With HSE06 ΔSCF on r2SCAN+rVV10 geometries, we obtain for a surface O atom (bonded to 2 Zr, and to Ti of the adsorbate; 0.9 Å below the adsorbate-free surface's top heavy atom; one of 2 alike) beside the adsorbed product of the step O-H* + Ti(OiPr)4 → O-Ti(OiPr)3* + iPrOH on hydroxylated monoclinic ZrO2(001), with 7.5 bridging OH per nm² (coverage 0.93 per nm²) (remark: its lab check passed, but had no case like this; the product may have lower forms) an O 1s binding energy (referenced to the vacuum level of the adsorbate-free surface, calibrated to one measured line) of 534.67 eV and a XPS chemical shift of O 1s from the substrate component of -0.37 eV.
Calculations on a surface O atom (bonded to H and Si, and to Y of the adsorbate; donating an H bond to O; 0.1 Å below the adsorbate-free surface's top heavy atom) beside the adsorbed product of the step O-H* + Y(MeCp)3 → O-Y(MeCp)2* + MeCpH on SiO$_{2}$(101) (α-cristobalite, single SiOH: 4.9 nm⁻²) (0.61 nm⁻² coverage) with PBEsol ΔSCF on r2SCAN+rVV10 geometries (remark: its lab check passed, but had no case like this; the product may have lower forms) yield an O 1s binding energy (referenced to the vacuum level of the adsorbate-free surface, calibrated to one measured line) of 538.96 eV and a XPS chemical shift of O 1s from the substrate component of 1.02 eV.
Calculations on a surface O atom (bonded to 3 Hf, and to Mo of the adsorbate; 1.4 Å below the adsorbate-free surface's top heavy atom) beside intact adsorbed MoF6 on hydroxylated ($\bar{1}$11) facet of m-HfO$_{2}$ bearing 2.3 terminal and 2.3 bridging OH groups plus 2.3 adsorbed H$_{2}$O per nm² (0.76 nm⁻² coverage) with PBEsol ΔSCF on r2SCAN+rVV10 geometries (remark: its lab check passed, but had no case like this; a bond of the surface opens) yield an O 1s binding energy (referenced to the vacuum level of the adsorbate-free surface, calibrated to one measured line) of 536.02 eV and a XPS chemical shift of O 1s from the substrate component of 1.14 eV.
Calculations on a surface O atom (bonded to Al, and to C of the adsorbate; 0.6 Å above the adsorbate-free surface's top heavy atom) beside reacted CF2 (split into CF (on Al and O) and F (on Al)) on bare amorphous Al2O3 (coverage 0.90 per nm²) with HSE06 ΔSCF on r2SCAN+rVV10 geometries (remark: its lab check passed, but had no case like this; one small patch, and a learned potential made the glass; other products may be lower; less sure, as electrons probably drifted into a level that the hole pulls down) yield an O 1s binding energy (referenced to the vacuum level of the adsorbate-free surface, calibrated to one measured line) of 539.67 eV and a XPS chemical shift of O 1s from the substrate component of 2.85 eV.